First-principles data

Crystal & Space group & System & Method & Remark & top zone-centre optical mode [cm⁻¹] \\
\hline
FePd₂Cu & P4/mmm & uniaxial strain ∥ [001]: +0.75% & EAM (force field) & without LO-TO splitting & 244 \\
Ca₂CrN₂ & C2/m & - & MACE-MPA-0 (machine-learned potential) & without LO-TO splitting & 644 \\
PtPdAgZn & Pmmm & - & HSE06 hybrid DFT & without LO-TO splitting & 211 \\
Mg2HgO3 & Cmcm & - & DFT (PBEsol) & without LO-TO splitting & 524 \\
LaCr₂Si₂C & P4/mmm & uniaxial strain ∥ [001]: -1% & r2SCAN meta-GGA & without LO-TO splitting & 494 \\
Nb2W3Mo4 & P-3m1 & +1% biaxial strain in the (0001) plane, other dimensions held & DFT (PBEsol) & without LO-TO splitting & 244 \\
CsLuScF₇ & Amm2 & - & r2SCAN meta-GGA & without LO-TO splitting & 517 \\
hexagonal ZrO & - & +3.6% [0001]/[1-100] shear strain & DFT (PBEsol) & without LO-TO splitting & 541 \\
CsLiCdS₂ & I-4m2 & - & PET-OMat-S (machine-learned potential) & without LO-TO splitting & 302 \\
Sn₄PbS₂Se₃ & Imm2 & - & r2SCAN meta-GGA & without LO-TO splitting & 207 \\
W2GaC & R3m & on the lattice of V2GaC & r2SCAN meta-GGA & without LO-TO splitting & 794 \\
LaCO & C2/m & - & DFT (PBEsol) & without LO-TO splitting & 1874 \\